Within PET-OMAD-S (machine-learned potential), carbon dioxide-V is found to have a G_Hill of 127.2 GPa, a modulus of elasticity (Hill average) of 295.7 GPa, a C11 of 314.5 GPa, a C12 of -28.07 GPa, a C13 of 120.2 GPa and a C33 of 304.8 GPa. In experiments on CO2 (solid, Pa-3), the Young's modulus is 13.12 GPa (80 K).
ordered Ta0.5Nb0.5C (P-3m1) was studied in SevenNet-0 (machine-learned potential), where its G_Hill equals 126.5 GPa, its modulus of elasticity (Hill average) equals 324.6 GPa, its C11 equals 374.1 GPa, its C12 equals 124.4 GPa, its C13 equals 183.9 GPa and its C33 equals 602.8 GPa.
Within PET-OMAD-S (machine-learned potential), ordered Ga0.5Al0.5P (P-4m2) is found to have a G_Hill of 43.53 GPa, a modulus of elasticity (Hill average) of 110.7 GPa, a C11 of 147.6 GPa, a C12 of 32.63 GPa, a C13 of 60.88 GPa and a C33 of 120.3 GPa.
Within PBEsol, rocksalt lead sulphide is found to have a G_Hill of 33.22 GPa, a modulus of elasticity (Hill average) of 84.22 GPa, a C11 of 149.4 GPa, a C12 of 15.95 GPa and a C44 of 19.97 GPa. Experimentally, PbS (Fm-3m) has a shear modulus of 33 GPa (cubic, polycrystal, 293 K), a Young's modulus of 70.2 GPa (rock salt, ultrasonic sound velocity), a C11 of 127 GPa (galena, single crystal, 298 K), a C12 of 29.8 GPa (galena, single crystal, 298 K) and a C44 of 24.8 GPa (galena, single crystal, 298 K).